We ran r²SCAN on the (110) surface of Ba5Pt2Ga2O5 in P4/nmm and found that its surface energy σ is 0.55 J m-2.

We ran r²SCAN+rVV10 on Cs₄Zr₁₅C₁₂O₆(0001) surface in P-3 and found that its surface energy σ is 0.08 J m-2.

When the (001) surface of SnTaO3 in C2 is calculated with r²SCAN, the surface energy σ is 0.46 J m-2.

We ran r²SCAN+rVV10 on Tl₆Cd₂Br₃Cl₇(100) surface in Cm and found that its surface energy σ is 0.32 J m-2.

We ran r²SCAN on Os₄ZnAl₆Si(101) surface in P1 (remark: may be polar) and found that its surface energy σ is 2.22 J m-2.

When ZnAl₂SiN₄(230) surface in Pc is calculated with r²SCAN (remark: may be polar), the surface energy σ is 2.25 J m-2.

We ran r²SCAN on Pd₃Bi(101) surface in Pmma and found that its surface energy σ is 1.06 J m-2.

We ran r²SCAN on ScTi₅N₃(301) surface in Pmn2₁ and found that its surface energy σ is 2.55 J m-2.